Computed values

(110) surface of silicon with every outermost atom terminated by a single hydrogen atom, etch step (*Si)(*SiH)2Si(OH) + H2O(g) + H2O(g) → (*SiH)2Si(OH)2 + *SiH + H2O(g) (H2O breaking the Si-Si back bond, with a second H2O as the proton's relay), A_cell = 1.25 nm² by r²SCAN+rVV10 (remark: its k-points omit Γ, so the gap may be too wide) → highest occupied orbital energy of the initial slab on the absolute vacuum scale -5.38 eV, energy of the lowest unoccupied state of the initial slab, referenced to vacuum -3.31 eV, highest occupied eigenvalue of the reacted slab, referenced to the vacuum level, with no gas-phase products present -5.26 eV, position of the slab's lowest empty electronic level after the step and loss of any gaseous product (vacuum level set to zero) -3.15 eV